Simulation summary

## tetragonal Pd$_{3}$Al intermetallic [I4/mcm]
DFT (r2SCAN) results
average Bader volume of Pd: 17.3 Å³
average Bader volume of Al: 6.2 Å³

## weberite-type Ho$_{3}$TaO$_{7}$
DFT (r2SCAN) results
average Bader volume of Ho: 13.1 Å³
average Bader volume of Ta: 8.9 Å³
average Bader volume of O: 13.7 Å³

## MnGaTeO6 [C2/c]
r²SCAN+U results
average Bader volume of Mn: 8.4 Å³
average Bader volume of Ga: 6.8 Å³
average Bader volume of Te: 8.4 Å³
average Bader volume of O: 12.1 Å³

## orthorhombic BaMg$_{2}$Au$_{3}$ intermetallic [Cmcm]
DFT (r2SCAN) results
average Bader volume of Ba: 28.9 Å³
average Bader volume of Mg: 6.6 Å³
average Bader volume of Au: 34.1 Å³

## tetragonal lanthanum technetium silicide LaTcSi [P4/nmm]
DFT (r2SCAN) results
average Bader volume of La: 25.6 Å³
average Bader volume of Tc: 18.9 Å³
average Bader volume of Si: 21.4 Å³

## trigonal cesium lithium indium iodide CsLiIn$_{2}$I$_{8}$ [P$\bar{3}$]
r²SCAN+rVV10 results
average Bader volume of Cs: 43.5 Å³
average Bader volume of Li: 4.2 Å³
average Bader volume of In: 21.7 Å³
average Bader volume of I: 50.5 Å³

## tetragonal chromium nickel germanide CrNi$_{12}$Ge$_{3}$ [P4/mmm]
DFT (r2SCAN) results
average Bader volume of Cr: 9.6 Å³
average Bader volume of Ni: 10.8 Å³
average Bader volume of Ge: 12.3 Å³

## triclinic barium molybdenum nitride Ba$_{5}$Mo$_{2}$N$_{7}$ [P$\bar{1}$]
DFT (r2SCAN) results
average Bader volume of Ba: 26.1 Å³
average Bader volume of Mo: 12.5 Å³
average Bader volume of N: 18.6 Å³

## triclinic C$_{6}$H$_{18}$N$_{16}$O$_{6}$ [P$\bar{1}$]
r²SCAN+rVV10 results
average Bader volume of C: 5.5 Å³
average Bader volume of H: 2.8 Å³
average Bader volume of O: 16.5 Å³
average Bader volume of N: 12.9 Å³

## cubic gadolinium telluride GdTe [Fm$\bar{3}$m]
r²SCAN+rVV10 results
average Bader volume of Gd: 19.7 Å³
average Bader volume of Te: 39.6 Å³

## tetragonal Y$_{5}$Si$_{2}$Bi [I4/mcm]
DFT (r2SCAN) results
average Bader volume of Y: 19.3 Å³
average Bader volume of Si: 32.9 Å³
average Bader volume of Bi: 45.5 Å³

## tetragonal Sr$_{5}$Pb$_{3}$ intermetallic [I4/mcm]
DFT (r2SCAN) results
average Bader volume of Sr: 25.1 Å³
average Bader volume of Pb: 62.4 Å³

## tetragonal MgGa$_{2}$Al intermetallic [P4/mmm]
DFT (r2SCAN) results
average Bader volume of Mg: 6.0 Å³
average Bader volume of Ga: 23.0 Å³
average Bader volume of Al: 17.7 Å³

## monoclinic yttrium iron germanide Y$_{3}$Fe$_{2}$Ge$_{4}$ [C2/m]
DFT (r2SCAN) results
average Bader volume of Y: 15.9 Å³
average Bader volume of Fe: 15.1 Å³
average Bader volume of Ge: 24.2 Å³

## La3Mg2Ag [P4/mmm]
DFT (r2SCAN) results
average Bader volume of La: 30.2 Å³
average Bader volume of Mg: 28.8 Å³
average Bader volume of Ag: 32.9 Å³

## tetragonal TaRh$_{4}$Zn$_{3}$ intermetallic [P4/mmm]
DFT (r2SCAN) results
average Bader volume of Ta: 12.2 Å³
average Bader volume of Rh: 16.6 Å³
average Bader volume of Zn: 10.8 Å³

## Ra2AmOsO6 [Fm-3m]
DFT (r2SCAN) results
average Bader volume of Ra: 25.4 Å³
average Bader volume of Am: 16.3 Å³
average Bader volume of Os: 10.9 Å³
average Bader volume of O: 13.1 Å³

## orthorhombic barium nickel silicide BaNiSi$_{3}$ [Cmcm]
DFT (r2SCAN) results
average Bader volume of Ba: 22.7 Å³
average Bader volume of Ni: 15.7 Å³
average Bader volume of Si: 18.2 Å³

## monoclinic V$_{2}$Mo$_{3}$Cr$_{2}$ intermetallic [C2/m]
DFT (r2SCAN) results
average Bader volume of V: 11.3 Å³
average Bader volume of Mo: 16.5 Å³
average Bader volume of Cr: 13.4 Å³

## monoclinic Sr$_{2}$GeSe$_{4}$ [P2$_{1}$/m]
r²SCAN+rVV10 results
average Bader volume of Sr: 19.8 Å³
average Bader volume of Ge: 14.6 Å³
average Bader volume of Se: 35.6 Å³

## tetragonal KAtCl$_{4}$ [I4/mcm]
r²SCAN+rVV10 results
average Bader volume of K: 20.4 Å³
average Bader volume of At: 29.3 Å³
average Bader volume of Cl: 32.7 Å³

## cubic Pt$_{7}$Bi intermetallic [Fm$\bar{3}$m]
DFT (r2SCAN) results
average Bader volume of Pt: 16.5 Å³
average Bader volume of Bi: 15.3 Å³

## Ba2ScUS6 [P21/c]
r²SCAN+rVV10 results
average Bader volume of Ba: 26.8 Å³
average Bader volume of Sc: 10.0 Å³
average Bader volume of U: 17.9 Å³
average Bader volume of S: 29.3 Å³

## orthorhombic strontium phosphide Sr$_{2}$P$_{3}$ [Pnna]
DFT (r2SCAN) results
average Bader volume of Sr: 19.1 Å³
average Bader volume of P: 28.3 Å³